Q: What does GGA-PBEsol give for a gold atom occupying a magnesium lattice site in magnesium sesquicarbide in Pnnm, #58 (1 of 12 replaced) (remark: doubtful)?
A: The total magnetization of the cell is 0.402 Bohr magnetons and the largest single-site spin moment (m_max) is 0.045 Bohr magnetons.

Task: estimate the GGA-PBEsol result for a neutral potassium vacancy (9-fold site) in K7NbAs4 in Pmn21, #31 (simulation box of 24 atoms).
Answer: total magnetization of the cell 1 Bohr magnetons and largest single-site spin moment (m_max) 0.153 Bohr magnetons

Task: estimate the r2SCAN+rVV10 result for Cu substituting for Fe in FeB2O4 in C2/c (1 in 4) (remark: not the ground state).
Answer: total magnetization of the cell 13 Bohr magnetons and largest single-site spin moment (m_max) 3.747 Bohr magnetons

Task: estimate the SCAN result for Pt substituting for Mg in wurtzite MgSe in P63mc (1 in 24).
Answer: total magnetization of the cell 2 Bohr magnetons and largest single-site spin moment (m_max) 0.969 Bohr magnetons

Task: estimate the r2SCAN+D3(BJ)-ATM result for Pt substituting for Ta in Ba2LaTaO6 in R-3 (1 in 4).
Answer: total magnetization of the cell 1 Bohr magnetons and largest single-site spin moment (m_max) 0.394 Bohr magnetons

Task: estimate the PBEsol+U result for a copper atom occupying a silicon lattice site (site 2 of 2) in α-strontium metasilicate (1 of 6 replaced) (remark: doubtful: the moment doesn't fit the electron count, so bands are partly filled on this k-mesh).
Answer: total magnetization of the cell 1.217 Bohr magnetons and largest single-site spin moment (m_max) 0.403 Bohr magnetons

Q: What does HLE17 give for a neutral indium vacancy in In2TeS4 in I4/m, #87 (simulation box of 28 atoms)?
A: The total magnetization of the cell is 3.011 Bohr magnetons and the largest single-site spin moment (m_max) is 0.258 Bohr magnetons.

Task: estimate the BEEF-vdW result for La substituting for Ba in Ba2ThAg2Se5 in C2/m (1 in 6) (remark: doubtful).
Answer: total magnetization of the cell 0.499 Bohr magnetons and largest single-site spin moment (m_max) 0.083 Bohr magnetons

Q: What does GGA-PBEsol give for a bismuth atom occupying a zinc lattice site (6-fold site) in tetragonal zinc orthotitanate (1 of 8 replaced) (remark: doubtful)?
A: The total magnetization of the cell is 0.497 Bohr magnetons and the largest single-site spin moment (m_max) is 0.114 Bohr magnetons.

Task: estimate the GGA-PBEsol result for an aluminum atom occupying a copper lattice site in copper(I) tetracyanoborate in P-43m, #215 (1 of 4 replaced).
Answer: total magnetization of the cell 2 Bohr magnetons and largest single-site spin moment (m_max) 0.082 Bohr magnetons

Q: What does r²SCAN give for a niobium atom occupying a uranium lattice site in UH2O4 in Cmce, #64 (1 of 8 replaced)?
A: The total magnetization of the cell is 1 Bohr magnetons and the largest single-site spin moment (m_max) is 0.288 Bohr magnetons.

Q: What does GGA-PBEsol give for a neutral F vacancy in LiCoSO4F in P-1 (32-atom cell)?
A: The total magnetization of the cell is 11 Bohr magnetons and the largest single-site spin moment (m_max) is 2.462 Bohr magnetons.